| Crystal | Space group | Case | Functional | Remark | Result |
|---|---|---|---|---|---|
| Ru<sub>3</sub>Mo | Pmmn | - | r²SCAN | - | EFG tensor eigenvalue V<sub>zz</sub> for Mo -2.37 ×10²¹ V/m²; EFG asymmetry parameter η at the Mo site 0.81; size of the Mo NMR quadrupolar coupling C<sub>Q</sub> 1.26 MHz; highest zero-field quadrupole resonance frequency of the Mo nuclei 0.345 MHz |
| V<sub>8</sub>Zr<sub>3</sub>Hf | R3m | - | r²SCAN | - | total spin mag. moment incl. SO coupling 3.38 μB per formula unit |
| KTmSnCl6 | P312 | - | HSE06 | 4f levels left out | calculated minimum direct energy gap 4.79 eV; calculated band gap including spin-orbit coupling 4.62 eV; calculated smallest direct gap including spin–orbit coupling (SOC) 4.62 eV |
| ZrZnCsTe<sub>3</sub> | P2<sub>1</sub>/m | - | r2SCAN+rVV10 | - | shortest Zn–Te bond length 2.61 angstrom; shortest Zr–Te bond length 2.88 angstrom; shortest Cs–Te bond length 3.77 angstrom |
| Hg<sub>2</sub>Y | P6/mmm | - | r²SCAN | - | total spin mag. moment incl. SO coupling 0.24 μB per formula unit |
| CrW2TeO12 | P1 | - | r²SCAN | - | E<sub>hull</sub> 55 meV atom⁻¹; atomisation energy per atom 5.24 eV atom⁻¹; density ρ 6.34 g/cc; formation energy with SOC -1.742 eV atom⁻¹ |
| LaHf2Sn | Cmcm | 119Sn Mössbauer spectrum | r²SCAN | - | isomeric shift of Sn referred to CaSnO<sub>3</sub> or SnO<sub>2</sub> 1.79 mm/s; quadrupolar splitting for Sn -0.13 mm/s; EFG tensor eigenvalue V<sub>zz</sub> for Sn 1.52 ×10²¹ V/m²; EFG asymmetry parameter η at the Sn site 0.04 |
| NbPuSr<sub>2</sub>O<sub>6</sub> | C2/m | - | r²SCAN | - | effective mass of electrons 0.71 m0 |